{"formula": "amorphous InGaZnO4 of low density (4.75 g/cm³)", "case": "Ga atom (neighbours O at 1.82, 1.83, 1.83 and 1.84 Å; nearest metal Zn at 2.73 Å), defect-free, quenched sample 3", "xc": "DFT (r2SCAN)", "remark": "not checked against measurements; a learned potential made the glass", "initial-state Ga 1s core-level binding energy shift relative to the Ga average in the defect-free film [eV]": -0.37}